- GaCrV3Se8 (R3m): r2SCAN shifted to the HSE06 gap refractive index at 589 nm (E ⊥ c) 4.13, index of refraction for c-polarized light (589 nm) 3.08
- Ac2MgMoO6 (P-1): r2SCAN+U shifted to the HSE06 gap refractive index n for 589 nm light polarised at 34° to the c axis 2.18, refractive index at 589 nm in a direction 28° from the a axis 2.25, refractive index at 589 nm in a direction 31° from the b axis 2.26